{"formula": "Cs2MgI2Cl2", "sg": "I4/mmm, no. 139", "case": "-1.5% uniaxial deformation along [100]", "xc": "DFT-LDA", "energy relative to the unstrained cell [meV/atom]": 0.791, "uniaxial stress, positive in tension [GPa]": -0.498}
{"formula": "silicon carbide", "sg": "Imm2, no. 44", "case": "+0.75% biaxial strain parallel to (010)", "xc": "DFT (PBEsol)", "energy relative to the unstrained cell [meV/atom]": 1.643, "mean in-plane stress, positive in tension [GPa]": 3.451}
{"formula": "CaMg2Bi2", "sg": "P-3m1, no. 164", "case": "under biaxial strain of +1.5% in the (0001) plane, other dimensions fixed", "xc": "PET-OMAD-S (machine-learned potential)", "energy relative to the unstrained cell [meV/atom]": 3.695, "mean in-plane stress, positive in tension [GPa]": 1.317}
{"formula": "NaO2Cl", "sg": "C2/c", "case": "+1% uniaxial strain along [001], other dimensions held", "xc": "DFT (PBEsol)", "energy relative to the unstrained cell [meV/atom]": 0.283, "uniaxial stress, positive in tension [GPa]": 0.597}
{"formula": "molybdenum dinitride", "sg": "P63/mmc, no. 194", "case": "+1.2% uniaxial deformation along [11-20]", "xc": "r2SCAN+rVV10", "energy relative to the unstrained cell [meV/atom]": 1.816, "uniaxial stress, positive in tension [GPa]": 5.399}
{"formula": "Ge5SSeTe3", "sg": "Cm, no. 8", "case": "+2% biaxial strain parallel to (001)", "xc": "PET-OMAD-S (machine-learned potential)", "energy relative to the unstrained cell [meV/atom]": 3.376, "mean in-plane stress, positive in tension [GPa]": 1.118}
{"formula": "mercury(II) molybdate", "sg": "C2/c, no. 15", "case": "+1.2% biaxial strain parallel to (100)", "xc": "MACE-MPA-0 (machine-learned potential)", "energy relative to the unstrained cell [meV/atom]": 0.827, "mean in-plane stress, positive in tension [GPa]": 0.716}
{"formula": "magnesium telluride", "sg": "F-43m, no. 216", "case": "uniaxially strained by +2.4% along [110], zero transverse strain", "xc": "vdW-DF", "energy relative to the unstrained cell [meV/atom]": 3.575, "uniaxial stress, positive in tension [GPa]": 1.320}